Task: estimate the a dielectric-dependent hybrid + SOC result for strontium titanate/strontium germanate on a (001) LaAl0.5Ga0.5O3 substrate.
Answer: ΔE_v (SrTiO3 relative to SrGeO3) 0.122 eV, calculated band gap of SrTiO3 3.58 eV and calculated band gap of SrGeO3 2.39 eV

Task: estimate the r2SCAN+rVV10 with HSE06 band edges result for a film of hexagonal lead iodide (0001) [4H polytype] on rhombohedral indium monoselenide (0001).
Answer: ΔE_v (PbI2 relative to InSe) -0.868 eV and ΔE_c (PbI2 relative to InSe) 0.206 eV

Q: What does DFT-r2SCAN give for Li3Ga3Te2S4 (space group I-42d)?
A: The bulk modulus B_0 is 40 GPa.

Task: estimate the r2SCAN+rVV10 with HSE06 band edges result for a film of γ-AgI(110) on cubic MgSe2(100), fit 3.
Answer: ΔE_v (AgI relative to MgSe2) 0.0373 eV and ΔE_c (AgI relative to MgSe2) -0.352 eV

Task: estimate the r2SCAN+rVV10 result for orthorhombic strontium stannate (001)/cubic indium phosphide (110).
Answer: work of separation 1.57 J/m^2, shortest interatomic distance across the interface 1.61 Å and interfacial dipole shift -0.309 eV

Q: What does r2SCAN+rVV10 with HSE06 band edges give for PtO2 on MgAl2S4 (remark: this method failed a lab check: barrier for holes)?
A: The ΔE_v (MgAl2S4 relative to PtO2) is 2.24 eV.

Task: estimate the r2SCAN+rVV10 result for Pm-3m HoRh(110) on I-42d SiO2(001).
Answer: shortest interatomic distance across the interface 2.11 Å

Q: What does r2SCAN+rVV10 give for tetragonal tantalum dioxide (100)/hexagonal tungsten diselenide (0001)?
A: The shortest interatomic distance across the interface is 3.07 Å and the interfacial dipole shift is 0.124 eV.

Q: What does DFT-r2SCAN give for boron arsenide (110) covered by hafnium?
A: The specific interface energy γ_i is -1.19 J/m^2.

Task: estimate the r2SCAN+rVV10 result for P63/mmc Cr2AlC(10-10) on F-43m AlSb(110).
Answer: shortest interatomic distance across the interface 2.19 Å and interfacial dipole shift 0.00461 eV

Q: What does r2SCAN+rVV10 with HSE06 band edges give for cubic magnesium sulfide (100) covered by orthorhombic dicobalt silicide (001) (remark: this method failed a lab check: a barrier's change between two metals on one substrate)?
A: The Φ_Bn is 1.48 eV and the Φ_Bp is 2.36 eV.

Task: estimate the r2SCAN+rVV10 result for cubic barium fluoride (110)/tetragonal copper gallium sulfide (110).
Answer: work of separation 0.474 J/m^2, shortest interatomic distance across the interface 1.82 Å and interfacial dipole shift -1.85 eV

Q: What does DFT-r2SCAN give for Zn2SiO4 (space group Fd-3m)?
A: The shear modulus is 83 GPa and the Young's modulus is 220 GPa.

Task: estimate the r2SCAN+rVV10 result for rhombohedral MgPSe3(0001)/cubic gallium nitride (111)A.
Answer: work of separation 1.18 J/m^2, shortest interatomic distance across the interface 1.67 Å and interfacial dipole shift 0.474 eV

Q: What does r2SCAN+rVV10 with HSE06 band edges give for Fm-3m LiCl(100) on P42/mnm GeO2(100)?
A: The ΔE_v (LiCl relative to GeO2) is 1.80 eV and the ΔE_c (LiCl relative to GeO2) is 5.95 eV.

Q: What does r2SCAN+rVV10 give for P4/nmm LaOBr(001) on Pbam PbZrO3(001)?
A: The work of separation is 0.471 J/m^2, the shortest interatomic distance across the interface is 3.02 Å and the interfacial dipole shift is -0.617 eV.

Q: What does r2SCAN+rVV10 with HSE06 band edges give for Fm-3m CaO(100) on P2/c GdTaO4(11-1) (remark: 4f levels left out)?
A: The ΔE_v (CaO relative to GdTaO4) is 0.567 eV and the ΔE_c (CaO relative to GdTaO4) is 0.276 eV.

Task: estimate the DFT-r2SCAN result for Lu3InO (space group Pm-3m) (remark: the crystal is unstable).
Answer: −ΔE for reaction with Mg(s) 0.61 eV per Mg atom

Q: What does r2SCAN+rVV10 give for cubic cesium fluoride (100)/tetragonal Ba3In2O6(001)?
A: The work of separation is 0.822 J/m^2, the shortest interatomic distance across the interface is 2.72 Å and the interfacial dipole shift is -0.979 eV.

Task: estimate the r2SCAN+rVV10 result for cubic sodium fluoride (100)/orthorhombic rubidium trisulfide (110).
Answer: work of separation 0.194 J/m^2, shortest interatomic distance across the interface 2.84 Å and interfacial dipole shift -0.176 eV

Q: What does r2SCAN+rVV10 with HSE06 band edges give for rhombohedral scandium borate (10-14) covered by fcc copper(111) (remark: this method failed a lab check: a barrier's change between two metals on one substrate)?
A: The Φ_Bn is 2.09 eV and the Φ_Bp is 4.23 eV.

Q: What does DFT-r2SCAN give for indium arsenide (001) covered by silver?
A: The specific interface energy γ_i is 0.715 J/m^2.

Task: estimate the r2SCAN+rVV10 result for hexagonal boron nitride (0001)/tetragonal HgCdTe2(100) [zincblende (110)], fit 4.
Answer: work of separation 0.209 J/m^2, shortest interatomic distance across the interface 3.53 Å and interfacial dipole shift -0.152 eV

Task: estimate the r2SCAN+rVV10 with HSE06 band edges result for a film of trigonal germanium dioxide (10-11) on tetragonal Na2HgO2(001).
Answer: ΔE_v (GeO2 relative to Na2HgO2) -1.32 eV and ΔE_c (GeO2 relative to Na2HgO2) 1.33 eV

Q: What does r2SCAN+rVV10 give for cubic hafnium oxide (111)/cubic zirconia(111)?
A: The work of separation is 2.68 J/m^2, the shortest interatomic distance across the interface is 2.17 Å and the interfacial dipole shift is 0.209 eV.

Task: estimate the r2SCAN+rVV10 result for rhombohedral RbLuSe2(11-20)/monoclinic zirconia(110).
Answer: work of separation 0.928 J/m^2, shortest interatomic distance across the interface 2.20 Å and interfacial dipole shift 0.598 eV

Q: What does r2SCAN+rVV10 with HSE06 band edges give for a film of zircon-type hafnium silicate (101) on cubic SiGe(110)?
A: The ΔE_v (HfSiO4 relative to SiGe) is -3.02 eV and the ΔE_c (HfSiO4 relative to SiGe) is 3.26 eV.

Task: estimate the r2SCAN+rVV10 with HSE06 band edges result for a film of tetragonal rubidium tetrafluoroaluminate (100) on rhombohedral RbNdO2(0001) (remark: 4f levels left out).
Answer: ΔE_v (RbAlF4 relative to RbNdO2) -5.29 eV and ΔE_c (RbAlF4 relative to RbNdO2) -0.418 eV

Q: What does DFT-r2SCAN give for Nb2CS MAX phase?
A: The crystal density is 6.91 g/cm3, the E_hull (compound itself excluded from the hull) is 18 meV/atom, the cohesive energy E_c is 6.80 eV atom⁻¹ and the electronic density of states at the Fermi level N(E_F) is 0.44 per eV per atom.

Task: estimate the DFT-r2SCAN result for W8Ge (space group R-3).
Answer: net magnetization 0.00 μB/atom

Q: What does r2SCAN+rVV10 give for face-centered cubic silver(110)/cubic barium stannate (110), fit 2?
A: The shortest interatomic distance across the interface is 2.24 Å and the interfacial dipole shift is -0.466 eV.

Task: estimate the r2SCAN+rVV10 result for cubic iridium(111)/cubic lead telluride (100) (remark: this method failed a lab check: work of separation).
Answer: work of separation 1.93 J/m^2